Simulation summary

Pt(111) clean surface, reaction WCl4* → WCl3* + Cl* (further dissociation; following WCl5 → WCl4* + Cl*; the grafted W is bonded to three Pt of the surface), 1.07 nm² surface cell by r²SCAN+rVV10 (remark: its electronic state is in doubt) -> Bader charge of the reacting Pt atom at the transition state 0.14 e, Bader charge of the reacting W atom at the transition state 1.98 e, Bader charge of the reacting Cl atom at the transition state -0.40 e